{"formula": "initially clean Pd(111) after adsorption of 7.6 Cl atoms per nm²", "case": "reaction Cl(g) → Cl(surface), 0.79 nm² cell", "xc": "RPBE//r²SCAN+rVV10", "remark": "r2SCAN+rVV10 missed its lab check; its electronic state is in doubt; r2SCAN+rVV10's magnetism here may be an artefact", "mean ΔE_rxn from zero up to this coverage [eV]": -2.18}